Computed values

With r²SCAN, we obtain for Al4PtRh2Co in R-3m, #166 an atomic volume of 13 A^3/atom. With r2SCAN+U, we obtain for VYb2F8 in P-1, #2 a formation energy per atom of -3.9 eV/atom. Calculations on Al2Ni9Mn in P4/mmm, #123 with r²SCAN yield an absorption cross section per unit volume of a small sphere in water from 400 to 700 nm of 15 μm²/μm³ and an absorption cross section per unit volume of a small sphere in water from 700 to 1350 nm of 4.2 μm²/μm³. With r2SCAN+rVV10, we obtain for C26H24N6O4 in P-1, #2 an energy above the ground-state hull of 229 meV per atom, an E_coh of 5.07 eV/atom and a D_calc of 1.47 g cm⁻³. With r2SCAN+rVV10, we obtain for C9H11FN2O5 in P2_1, #4 a m_e* (DOS) of 6.2 m₀, an effective density of states in the conduction band at 300 K of 3.9e+20 per cm³, a splitting between the lowest and second-lowest conduction bands of 0.18 eV, a m_h* of 14 m₀, a DOS effective mass m*_DOS (holes) of 12 m₀ and an effective density of states in the valence band at 300 K of 1e+21 per cm³. Calculations on Na2LiLaCl6 in R3 with r2SCAN+rVV10 yield a m_e* (DOS) of 46 m₀, an effective density of states in the conduction band at 300 K of 7.9e+21 per cm³, a splitting between the lowest and second-lowest conduction bands of 0.04 eV, a m_h* of 8.6 m₀, a DOS effective mass m*_DOS (holes) of 14 m₀ and an effective density of states in the valence band at 300 K of 1.3e+21 per cm³. With HSE06, we obtain for Rb4GeSiS6 in Cm, #8 a calculated direct gap E_g^dir of 3.62 eV and a calculated band gap with SOC of 3.53 eV. With r²SCAN, we obtain for SnInMg2Sr in I4mm, #107 an ε_1 at 633 nm of -1.1 and an imaginary relative permittivity (2nk) at 633 nm of 25. With r2SCAN+rVV10, we obtain for Sb-121 Moessbauer spectrometry of NiRa2Sb2 in C2/m, #12 a mean isomer shift δ with respect to InSb of 0.77 mm/s. With r2SCAN+rVV10, we obtain for ZrCaSb2 in R3m, #160 a density of states at the Fermi level of 0.26 per eV per atom. Calculations on PbRb3F7 in Cm, #8 with r²SCAN yield a calculated direct gap E_g^dir of 3.64 eV and a calculated band gap with SOC of 3.56 eV. With r²SCAN, we obtain for Sn2AgCuBa in I-4m2, #119 an absolute value of eQV_zz/h at the copper nucleus of 2.96 MHz, a Cu NQR frequency ν_NQR (highest line) of 1.48 MHz, a V_zz(Ag) of -0.91 ×10²¹ V/m², a (V_xx − V_yy)/V_zz at the Ag site of 0.00, a V_zz(Sn) of 10.9 ×10²¹ V/m² and a (V_xx − V_yy)/V_zz at the Sn site of 0.05. Calculations on Ni2NaIO6 in R3, #146 with r2SCAN+U yield a V_zz(Na) of 0.55 ×10²¹ V/m², a (V_xx − V_yy)/V_zz at the Na site of 0.00, an absolute value of eQV_zz/h at the sodium nucleus of 1.37 MHz, a Na NQR frequency ν_NQR (highest line) of 0.686 MHz, a V_zz(I) of 0.93 ×10²¹ V/m² and a (V_xx − V_yy)/V_zz at the I site of 0.00. Calculations on Cu3Pd12Ti in P4/mmm, #123 with r²SCAN yield an unscreened plasma frequency of 4.02 eV, an rms electron group velocity at E_F of 2.98 ×10⁵ m/s, a bulk resistivity × electron mean free path of 11.1 ×10⁻¹⁶ Ω m², a lowest Drude plasma frequency of 3.24 eV, a maximum plasma energy ħω_p of 4.36 eV and a resistivity × MFP along the best axis of 9.48 ×10⁻¹⁶ Ω m². With r2SCAN shifted to the HSE06 gap, we obtain for Sr3AtO7 in Cm, #8 a long-wavelength refractive index of 1.92, an optical dielectric constant of 3.70, an optical constant n at 589 nm of 2.02, a Δn (long-wavelength limit) of 0.068, a Δn(589 nm) of 0.110 and a photon energy at which the direct absorption coefficient reaches 1 μm⁻¹ of 2.68 eV. With r2SCAN+U, we obtain for MgCr2O9P2 in Pnma, #62 a depth of the opposite-spin VBM below the overall VBM of 1.60 eV and an opposite-spin CBM relative to the overall CBM of 0.62 eV.